Task: estimate the rev-vdW-DF2 result for H2* → 2 H* on Cp-precovered Ru(0001) (2.5 Cp/nm²) (lateral cell area: 1.59 nm²) (remark: not checked against measurements; an adsorbed state may be short-lived).
Answer: reaction energy at infinite separation of the adsorbed species -1.05 eV